Computed values

1. C in Fd-3m, H on C's site, neutral, 1 unpaired electron, H relaxed off the site: r²SCAN shortest H–C distance among the neighbors of H and of its initial site 1.08 Å, stretching constant k(H–C) for the nearest C among atoms neighboring H or its starting site 28.9 eV/Å², H–C distance for the 2nd to 3rd nearest C atoms among the neighbors of H and of its initial site 1.96 Å, k_stretch(H–C) for the 2nd–3rd nearest C neighbouring H or its starting site 0.4 eV/Å², H–C distance (4th nearest C among the neighbors of H and of its original site) 1.99 Å, stretching constant k(H–C) for the 4th nearest C among atoms neighboring H or its starting site 1.1 eV/Å²